| Crystal | System | Theory | Remark | Result |
|---|---|---|---|---|
| the reaction cyclo[CH(O)CHCHCHCHCH]* → C6H6* + O* on Ir(100) | - | optB88-vdW//rev-vdW-DF2 | not checked against measurements | ΔE_rxn (species adsorbed separately) -1.18 eV |
| β-Si3N4(10-10) with 4.5 × 10¹⁴ NH2/cm² and 4.5 × 10¹⁴ NH/cm² | etch step (*N)2SiF2 + HF(g) + HF(g) → (*N)SiF3 + *NH + HF(g) (HF breaking the Si-N back bond, with a second HF as the proton's relay; once the site has reacted with 1 HF), supercell cross-section 1.32 nm² | HSE06-D3(BJ)//r²SCAN+rVV10 | not checked against measurements; other bonds change too | reaction energy ΔE at the most favourable site found (isolated reactants to isolated products) -1.18 eV |
| AlCl2* → AlCl* + Cl* step on an Rh(111) surface pre-dosed with 9.9 AlCl per nm² | cell cross-section 1.01 nm^2 | r²SCAN+rVV10//rev-vdW-DF2 | this method puts whole depositions too far uphill; an adsorbed state may be short-lived; the layer rearranges into a higher form than its reference, and a lower one may exist; the slab's lower magnetic state isn't used | ΔE_rxn (species adsorbed separately) 2.10 eV |
| bare (110)-oriented GaP substrate | etch step *GaF2 + F2(g) → *GaF2-F + F (on 1 P), where F is shared with Ga (F2 splitting its F-F bond; once the site has reacted with 2 F2), supercell cross-section 1.25 nm² | r²SCAN+rVV10 | not checked against measurements; a surface atom is also pulled from its site | product energy minus the sum of the isolated reactant energies -6.12 eV |
| reaction MoBr4* + H* → MoBr3* + HBr* on Si-terminated Mo5Si3(110) | - | RPBE//rev-vdW-DF2 | this method puts whole depositions too far uphill | ΔE_rxn (species adsorbed separately) -0.15 eV |
| the reaction Al(N(CH3)2)2* → Al(N(CH3)2)* + N(CH3)2* on Al/Ru-terminated RuAl(110) | - | rev-vdW-DF2 | this method puts whole depositions too far uphill | ΔE_rxn (species adsorbed separately) 0.24 eV |
| reaction Zr(CH3O)(MeCp)* → Zr(CH3O)* + (MeCp)* on Al-terminated D023-ZrAl3(110) | - | optB88-vdW//rev-vdW-DF2 | this method puts whole depositions too far uphill | ΔE_rxn (species adsorbed separately) 1.40 eV |
| SiClI2* dissociation to SiI2* + Cl* on the Ti5Si3(0001) surface exposing both Si and Ti | - | RPBE//rev-vdW-DF2 | not checked against measurements; the program warned about an electronic state | ΔE_rxn (species adsorbed separately) -1.32 eV |
| the reaction AlI* → Al* + I* on Al-terminated Al3Ta(110) precovered with 17.2 Al per nm² | 1.4 nm² cell | RPBE//rev-vdW-DF2 | this method puts whole depositions too far uphill | ΔE_rxn (species adsorbed separately) 0.30 eV |
| the reaction CH3NC(CH3)(O)NCH2* → CH3NC(CH3)O* + CH2N* on Co(0001) | - | r²SCAN+rVV10//rev-vdW-DF2 | not checked against measurements | ΔE_rxn (species adsorbed separately) -1.31 eV |
| vitreous HfAl2O5 | reaction Al-O + H2 → Al-H + H-O of one molecule with one Al-O bond, at a single typical bond 1.79 Å long, where the attacked aluminum has 4 Al–O bonds and the leaving oxygen has 2 O–Al and 2 O–Hf bonds, the reacting one at 107°, 109° and 110° to the others | r²SCAN+rVV10 | this method missed its lab check on reaction energies; a learned potential made the glass; other bonds change too; the search is unsure in glasses with a metal; the attacked bond doesn't fully break | net reaction energy E_rxn (reference: molecule in vacuum and empty glass matrix, negative values favorable) 1.98 eV |
| amorphous In2O3 | reaction In-O + HBr → In-Br + H-O of one molecule with one In-O bond, at one 2.07 Å bond picked for a low transition state and for a low product, with the attacked In bonded to 5 O, and the leaving O to 3 In at angles of 93° and 115° to the bond | rev-vdW-DF2 on r²SCAN+rVV10 geometries | the same calculation in r2SCAN+rVV10 missed its lab check on reaction energies; a learned potential made the glass; other bonds change too; the search is unsure in glasses with a metal; the molecule splits at another bond first; the attacked bond doesn't fully break | net reaction energy E_rxn (reference: molecule in vacuum and empty glass matrix, negative values favorable) 0.12 eV |